Relaxed structures from a DFT study of an ordered monolayer of the alcohol C12H26O (R-OH → RO* + H*, R = dodecyl, H* on a surface anion) on bare rutile GeO2(110)

They can include metastable forms, forms that only their symmetry keeps from distorting, and reference structures, such as a clean host or a free molecule. Many lattices were held, and may come from another functional. Learned potentials proposed many of the starting structures, and made any amorphous part.

A slab (24 C, 24 Ge, 52 H and 50 O atoms), relaxed in rev-vdW-DF2 with the first 36 atoms held:
150
Lattice="6.9763 5.0413 0 -3.643 5.0413 0 0 0 48" pbc="T T F"
O 0.502 4.201 1
O 2.828 5.882 1
O 5.153 7.562 1
Ge -0.66 3.361 2.066
Ge 1.665 5.041 2.066
Ge 3.99 6.722 2.066
O 0.484 1.776 2.162
O 2.809 3.457 2.162
O -1.805 4.944 2.163
O 5.135 5.137 2.162
O 0.52 6.625 2.163
O 2.846 8.305 2.163
Ge 2.324 1.68 2.459
Ge 4.649 3.361 2.459
Ge 6.975 5.041 2.459
O 0.502 4.2 3.44
O 2.827 5.881 3.44
O 5.153 7.561 3.44
O 2.323 1.68 4.256
O 4.649 3.361 4.256
O 6.974 5.041 4.256
Ge 0.502 4.2 5.282
Ge 2.827 5.881 5.282
Ge 5.152 7.561 5.282
O 0.053 2.372 5.391
O 2.378 4.053 5.391
O -1.375 4.349 5.39
O 4.704 5.733 5.391
O 0.95 6.029 5.39
O 3.276 7.71 5.39
Ge 1.161 0.84 5.512
Ge 3.486 2.52 5.512
Ge 5.811 4.201 5.512
O 2.323 1.68 6.677
O 4.649 3.36 6.677
O 6.974 5.041 6.677
O 0.528 4.178 7.274
O 2.864 5.865 7.303
O 5.149 7.516 7.301
Ge -0.668 3.335 8.447
O -1.766 4.881 8.509
Ge 1.699 5.044 8.479
O 0.567 6.571 8.531
O 0.462 1.807 8.607
O 2.79 3.483 8.623
O 5.117 5.158 8.64
Ge -1.303 6.694 8.638
Ge 3.991 6.7 8.568
O 2.884 8.247 8.564
Ge -3.626 5.02 8.654
Ge 1.021 8.378 8.666
O 0.471 4.233 9.678
O -1.819 2.551 9.779
O 2.801 5.886 9.804
O -3.537 4.952 10.541
O -1.24 6.581 10.514
O 1.071 8.283 10.581
Ge 0.531 4.159 11.459
O 2.356 3.976 11.628
O 4.748 5.687 11.606
O 0.115 2.372 11.659
Ge 5.202 7.495 11.686
Ge 2.879 5.798 11.81
Ge -0.166 7.47 11.814
Ge 2.251 9.206 11.796
O -1.286 4.263 11.902
Ge -2.424 5.842 11.883
O 0.99 5.918 11.9
O 3.336 7.64 11.896
O -0.03 0.044 13.023
O 4.627 3.391 13.047
O -1.303 6.719 13.021
H 4.076 4.18 13.447
O 3.165 5.464 13.637
H -0.885 1.311 13.665
O 5.43 7.14 13.684
H -0.279 3.676 14.242
H 1.713 4.147 14.351
H 1.268 5.89 14.414
C 2.096 5.172 14.549
C -1.187 3.166 14.608
H -2.025 3.877 14.564
H 1.066 2.003 15.495
H 4.611 4.468 15.591
H -0.015 0.678 15.94
C -0.953 2.65 16.012
C 2.626 5.247 15.975
H 3.434 3.234 16.066
C 0.256 1.72 16.196
H 2.957 6.283 16.17
C 3.766 4.272 16.276
H 5.103 7.216 16.398
H -0.792 3.556 16.625
H 1.776 5.051 16.66
H -0.923 5.987 17.196
H 2.582 8.599 17.283
C 0.778 1.793 17.635
C 4.271 4.377 17.715
H 1.118 2.829 17.832
H -2.096 4.828 17.851
H 4.603 5.415 17.909
H 1.423 7.414 17.9
C -1.727 5.867 17.951
C 1.773 8.456 18.028
H -0.058 1.612 18.34
H 3.434 4.193 18.418
H 0.785 5.182 18.939
H 4.275 7.754 19.007
C -1.145 6.068 19.351
H -0.772 7.106 19.446
C 2.345 8.633 19.435
H -0.397 4.053 19.617
H 6.357 4.629 19.553
C -0.02 5.092 19.696
H 3.096 6.617 19.673
C 3.472 7.655 19.765
H -1.956 5.969 20.1
H 1.531 8.517 20.178
H -0.982 1.934 20.721
H 2.504 4.431 20.668
C 0.574 5.311 21.087
H -2.531 3.854 21.246
H 0.951 6.349 21.166
C 4.068 7.859 21.158
H 1.324 3.297 21.335
C 1.7 4.335 21.425
H 4.816 5.842 21.393
C 5.195 6.879 21.484
H -0.229 5.222 21.847
H 3.267 7.763 21.918
H 0.747 1.156 22.422
H 4.22 3.661 22.372
C 2.296 4.536 22.818
C -1.175 2.033 22.874
H 2.674 5.574 22.911
H 3.045 2.52 23.032
H -0.791 3.068 22.967
C 3.425 3.554 23.135
H 6.543 5.054 23.069
C -0.05 1.044 23.183
H 1.497 4.436 23.579
H 5.005 6.977 23.638
C 4.024 3.745 24.528
C 0.545 1.219 24.579
H 0.948 2.236 24.716
H 4.425 4.764 24.651
H 1.203 8.077 24.716
H -2.279 5.547 24.764
H 3.264 3.592 25.311
H -0.219 1.058 25.358

A slab (12 C, 16 Ge, 26 H and 33 O atoms), relaxed in rev-vdW-DF2 with the first 24 atoms held:
87
Lattice="-5.9684 3.3609 0 -4.6508 -3.3609 0 0 0 48" pbc="T T F"
O -6.474 -0.84 1
O -4.149 0.84 1
Ge -5.311 0 2.066
Ge -2.986 1.681 2.066
O -4.167 -1.585 2.162
O -8.781 -0.097 2.163
O -1.841 0.096 2.162
O -6.456 1.584 2.163
Ge -2.327 -1.681 2.459
Ge -0.002 0 2.459
O -6.474 -0.841 3.44
O -4.149 0.84 3.44
O -2.328 -1.681 4.256
O -0.002 0 4.256
Ge -6.475 -0.841 5.282
Ge -4.149 0.84 5.282
O -4.598 -0.989 5.391
O -8.351 -0.693 5.39
O -2.272 0.692 5.391
O -6.026 0.988 5.39
Ge -3.49 -2.521 5.512
Ge -1.165 -0.841 5.512
O -2.328 -1.681 6.677
O -0.002 -0.001 6.677
O -6.49 -0.82 7.287
O -4.173 0.872 7.293
Ge -7.629 -1.655 8.497
O -4.203 -1.525 8.538
Ge -5.34 0 8.497
O -1.887 0.149 8.538
Ge -4.671 -3.337 8.636
O -8.759 -0.122 8.62
O -6.44 1.555 8.62
Ge -2.342 -1.661 8.665
O -4.131 0.811 9.702
O -6.462 -0.854 9.798
O -4.739 -3.244 10.509
O -2.394 -1.591 10.587
Ge -4.184 0.893 11.486
O -8.406 -0.682 11.656
O -6.011 1.051 11.674
Ge -3.563 -2.495 11.826
Ge -1.173 -0.764 11.835
O -4.615 -0.869 11.917
Ge -6.518 -0.785 11.856
O -2.381 0.736 11.901
O -4.689 -3.31 12.996
O -8.263 1.618 13.069
H -7.729 0.831 13.491
O -6.861 -0.497 13.656
H -4.964 -1.013 14.392
C -5.858 -0.445 14.699
H -5.565 0.613 14.863
H -2.522 0.523 14.953
H -0.976 0.321 15.778
C -1.975 0.789 15.876
C -6.463 -1.052 15.955
H -7.444 -0.574 16.134
H -3.212 -1.699 16.2
H -5.822 -0.787 16.816
C -2.739 -1.315 17.126
C -2.705 0.214 17.09
H -3.739 0.609 17.114
H -7.668 1.662 17.118
H -5.232 2.919 17.477
H -2.222 0.583 18.017
C -3.476 -1.87 18.347
H -4.515 -1.494 18.351
C -9.461 -0.036 18.419
H -8.421 -0.412 18.472
H -5.961 0.826 18.73
H -3.01 -1.465 19.268
H -0.686 -0.247 19.538
C -5.605 2.77 19.604
C -5.574 1.243 19.682
H -4.523 0.903 19.756
H -6.674 -1.273 19.921
H -9.857 -0.166 20.546
C -6.374 0.655 20.845
H -7.43 0.983 20.771
C -6.317 -0.873 20.889
H -5.261 -1.191 20.977
H -5.994 1.065 21.801
H -8.197 -1.209 21.947
C -7.133 -1.487 22.026
H -2.422 0.773 22.017
H -6.771 -1.14 23.007

A slab (12 C, 16 Ge, 26 H and 33 O atoms), relaxed in rev-vdW-DF2 with the first 24 atoms held:
87
Lattice="4.6508 3.3609 0 -3.643 5.0413 0 0 0 48" pbc="T T F"
O 0.502 4.201 1
O 2.828 5.882 1
Ge -0.661 3.361 2.066
Ge 1.665 5.041 2.066
O 0.484 1.776 2.162
O 2.809 3.457 2.162
O -1.805 4.944 2.163
O 0.52 6.625 2.163
Ge 2.324 1.68 2.459
Ge 4.649 3.361 2.459
O 0.502 4.2 3.44
O 2.827 5.881 3.44
O 2.323 1.68 4.256
O 4.649 3.361 4.256
Ge 0.501 4.2 5.282
Ge 2.827 5.881 5.282
O 0.053 2.372 5.391
O 2.378 4.053 5.391
O -1.375 4.349 5.39
O 0.95 6.029 5.39
Ge 1.161 0.84 5.512
Ge 3.486 2.52 5.512
O 2.323 1.68 6.677
O 4.649 3.36 6.677
O 0.52 4.175 7.298
O 2.848 5.851 7.282
Ge -0.672 3.332 8.498
O -1.774 4.881 8.536
Ge 1.694 5.042 8.499
O 0.568 6.574 8.537
O 0.462 1.801 8.625
O 2.791 3.483 8.625
Ge -1.302 6.695 8.627
Ge 1.02 8.381 8.674
O 0.474 4.236 9.708
O 2.819 5.891 9.79
O -1.234 6.595 10.501
O 1.077 8.3 10.599
Ge 0.53 4.161 11.495
O 2.368 3.989 11.644
O 0.118 2.365 11.653
Ge 2.881 5.797 11.85
Ge -2.407 5.856 11.829
Ge -0.164 7.474 11.832
O -1.297 4.269 11.916
O 0.989 5.926 11.907
O -1.318 6.707 13.004
O 4.617 3.389 13.063
H 4.066 4.14 13.519
O 3.073 5.4 13.658
H -1.012 3.922 14.42
C -1.593 3.025 14.714
H 2.012 6.706 14.878
H 0.787 1.574 15.056
H 1.014 3.161 15.779
C 0.504 2.188 15.929
C -1.008 2.412 15.975
H 3.122 4.817 16.174
H -0.85 5.656 16.327
H -1.256 3.079 16.822
H -0.567 7.245 17.046
C 1.025 1.518 17.199
C -1.113 6.292 17.196
H 0.49 0.558 17.345
H 1.126 4.688 17.668
H 0.768 2.14 18.078
H 1.417 6.282 18.374
C 0.858 5.337 18.524
C -0.639 5.629 18.49
H -1.199 4.684 18.644
H 3.1 3.785 18.972
H -0.905 6.276 19.348
H -1.286 2.017 19.686
C 2.832 4.418 19.84
C 1.326 4.678 19.822
H 0.783 3.723 19.968
H -3.217 4.529 20.199
H 1.05 5.319 20.682
H 0.731 1.088 20.875
C 3.35 3.761 21.119
C -3.438 5.175 21.069
H 2.813 2.808 21.292
H 3.116 4.406 21.988
H -1.8 4.343 22.254
C -2.881 4.537 22.34
H 1.273 6.936 22.554
H -3.037 5.19 23.214

A slab (12 C, 16 Ge, 26 H and 33 O atoms), relaxed in rev-vdW-DF2 with the first 24 atoms held:
87
Lattice="-5.9684 3.3609 0 -4.6508 -3.3609 0 0 0 48" pbc="T T F"
O -6.474 -0.84 1
O -4.149 0.84 1
Ge -5.311 0 2.066
Ge -2.986 1.681 2.066
O -4.167 -1.585 2.162
O -8.781 -0.097 2.163
O -1.841 0.096 2.162
O -6.456 1.584 2.163
Ge -2.327 -1.681 2.459
Ge -0.002 0 2.459
O -6.474 -0.841 3.44
O -4.149 0.84 3.44
O -2.328 -1.681 4.256
O -0.002 0 4.256
Ge -6.475 -0.841 5.282
Ge -4.149 0.84 5.282
O -4.598 -0.989 5.391
O -8.351 -0.693 5.39
O -2.272 0.692 5.391
O -6.026 0.988 5.39
Ge -3.49 -2.521 5.512
Ge -1.165 -0.841 5.512
O -2.328 -1.681 6.677
O -0.002 -0.001 6.677
O -6.451 -0.874 7.295
O -4.133 0.817 7.287
O -8.736 -0.151 8.537
Ge -5.284 -0.002 8.499
O -6.42 1.522 8.536
Ge -2.995 1.653 8.5
O -4.183 -1.558 8.621
O -1.863 0.12 8.621
Ge -5.952 3.334 8.633
Ge -8.281 1.659 8.661
O -6.495 -0.813 9.707
O -4.16 0.854 9.797
O -5.884 3.237 10.506
O -8.225 1.583 10.586
Ge -6.437 -0.896 11.494
O -4.605 -1.055 11.653
O -2.216 0.676 11.66
Ge -9.451 0.758 11.825
Ge -7.062 2.489 11.823
O -8.244 -0.745 11.908
Ge -4.102 0.775 11.86
O -6.006 0.868 11.921
O -5.941 3.317 12.99
O -2.362 -1.632 13.069
H -2.91 -0.871 13.511
O -3.788 0.468 13.669
H -6.086 -0.928 14.116
H -5.4 1.582 14.373
C -4.784 0.726 14.686
C -5.647 -0.483 15.033
H -4.086 -1.986 15.238
H -1.58 0.143 15.347
H -6.513 -0.116 15.616
H -4.215 1.036 15.584
C -4.924 -1.569 15.828
C -1.196 0.651 16.252
H -5.596 2.579 16.647
H -4.474 -1.106 16.729
H -7.815 1.351 16.694
H -2.079 1.07 16.774
C -0.515 -0.368 17.163
C -7.404 1.851 17.594
H -8.035 -0.837 18.037
H -5.839 0.399 17.953
H -4.775 -3.216 18.063
H -2.312 -1.092 18.128
C -6.715 0.82 18.486
C -7.632 -0.319 18.93
H -6.06 -1.753 19.309
H -3.626 0.384 19.413
H -6.302 1.327 19.38
H -8.511 0.102 19.454
C -6.936 -1.331 19.838
C -3.192 0.889 20.299
H -1.61 -0.549 20.604
H -3.825 -1.804 20.735
H -6.53 -0.806 20.724
H -4.052 1.305 20.859
C -2.473 -0.146 21.166
C -3.382 -1.293 21.606
H -2.048 0.356 22.055
H -2.834 -2.046 22.195
H -4.216 -0.924 22.226
